Calculations on a complex of the nitrogen vacancy and a substitutional silicon impurity at the boron site in h-BN (at the measured lattice, charge -1, spin 1/2, about C2 symmetry, nucleus: B with 3 N at 1.45 to 1.48 Å, 3.58 Å from the atom with the most spin) with r2SCAN on HSE06 geometries yield a ¹¹B quadrupolar coupling constant CQ of 3.59 MHz and a local spin population from Voronoi analysis of 0.016 electrons.